DFT results

1. the gas-phase dissociative electron attachment e⁻ + IrCp(CO)(NH3) → Ir(CO)(NH3)⁻ + Cp: ωB97M-V//ωB97X-D3(BJ) (remark: not checked against measurements) thermochemical threshold energy at 0 K 2.69 eV
2. amorphous InZnO_x (In/Zn = 1/1), O atom (bonded to 3 In and 1 Zn; 2.82 Å from the defect) at an O vacancy holding one H (charge +1; as H on metal; the missing O was bonded to 3 In and 1 Zn; nearest metals Zn at 1.9 Å, In at 2.2 Å, In at 2.6 Å, In at 2.7 Å and Zn at 2.7 Å): r2SCAN meta-GGA (remark: such values missed their lab check; a learned potential made the glass; the sign means little, as η is near 1) quadrupole coupling C_Q of ¹⁷O -3.39 MHz, field-gradient asymmetry η 0.92
3. Rh cluster with 5 atoms on Rh(111), lowest flat-lying form: DFT (PBEsol) (remark: its magnetic state differs between methods) shortest Rh-Rh distance within the cluster 2.55 Å, shortest distance to a surface Rh atom 2.52 Å, net Bader charge on the cluster -0.04 e, net Hirshfeld spin moment on the cluster 0.0 μB, adhesion energy against the free cluster frozen in this shape (positive if bound) 14.13 eV
4. Zr-doped orthorhombic Pbcn HfO₂ with 50% of cation sites doped, stress-free, one quasi-random Hf16Zr16O64 cell: r2SCAN meta-GGA calculated band gap (counting any defect levels) 5.10 eV
5. MoO₂Br adsorbed on the Mo/N-terminated (001) surface of β-Mo₂N: r2SCAN+rVV10//rev-vdW-DF2 (remark: the same calculation in rev-vdW-DF2 missed its lab check on binding energies) harmonic free energy of adsorption at 10 Pa (200 °C) -4.31 eV, harmonic free energy of adsorption at 10 Pa (300 °C) -4.00 eV, harmonic free energy of adsorption at 10 Pa (400 °C) -3.70 eV
6. pair of neutral N and Xe atoms in vacuum, lowest electronic state found, classical scattering by the repulsive part of the potential, Xe striking N at rest, by laboratory energy: scalar-relativistic r2SCAN (remark: not checked against measurements) nuclear stopping cross section (at 1037 eV) 578 eV Å², nuclear stopping cross section (at 3112 eV) 1000 eV Å², nuclear stopping cross section (at 10373 eV) 1580 eV Å², nuclear stopping cross section (at 31120 eV) 2100 eV Å²
7. amorphous mixed oxide of indium, gallium and zinc in the atomic proportions 10:1:1, In atom (bonded to 6 O; 3.70 Å from the defect) at interstitial H (charge -1; as a hydroxyl; nearest metals Zn at 2.5 Å, In at 2.6 Å, In at 2.7 Å, In at 3.4 Å and In at 3.6 Å): r2SCAN meta-GGA (remark: not checked against measurements; a learned potential made the glass; it may ionize in a larger cell; metals trap two of the electrons, and in HSE06 such forms are almost never as stable as charge +1; includes a lasting rearrangement of the glass; without the cell's charged background, about 0.2 eV higher per unit of positive charge; with the core hole its sign may differ) initial-state In 1s binding-energy shift (relative to its element's mean in the defect-free film) -0.26 eV, initial-state In 1s binding-energy shift (relative to the same atom without the defect) -0.12 eV
8. pseudomorphic Co film on Al(100): RPBE (remark: the same calculation in r2SCAN+rVV10 missed its lab check on wetting) energy per atom to add monolayer 1 from the unstrained bulk metal (negative if it wets) 0.42 eV, energy per atom to add monolayer 2 from the unstrained bulk metal -0.02 eV, energy per atom to add monolayer 3 from the unstrained bulk metal 0.03 eV, change in surface energy from the first monolayer, against the bulk metal 0.81 J/m², binding energy per atom of the first monolayer against free atoms (positive if bound) 3.93 eV, energy per atom to bury the first monolayer under the substrate's top layer -1.36 eV
9. hexagonal ruthenium (Ru) (space group P6₃/mmc, hexagonal), migration of a substitutional Al impurity atom into a neighboring V_Ru, 2.64 Å jump with fractional vector 0.33, 0.67, 0.5: DFT (PBEsol) (remark: not checked against measurements) energy barrier 0.86 eV
10. an adlayer of NO on Ni(111), 0.85 nm² cell: optB88-vdW//rev-vdW-DF2 (remark: not checked against measurements) mean adsorption energy per adsorbate (negative if bound) (14.2 per nm²) -2.10 eV, mean adsorption energy per adsorbate (negative if bound) (15.3 per nm²) -1.99 eV
11. anion-substituted WZ Al₀.₇₅Sc₀.₂₅N ([P] = 4.17% of anions), stress-free, one quasi-random Al36Sc12P2N46 cell: r2SCAN+rVV10 mean Bader charge of Al 2.49 e, mean Bader charge of Sc 1.89 e, mean Bader charge of N -2.34 e, mean Bader charge of P -2.18 e
12. F_O in a-In₂O₃, at an O site originally bonded to In at 2.05 Å, In at 2.11 Å, In at 2.20 Å, In at 2.23 Å, Fermi level at the conduction band minimum, against ½F2 and ½O2: HSE06 hybrid DFT (remark: a learned potential made the glass; not checked against measurements; one site in one model) formation energy (charge +1) -1.47 eV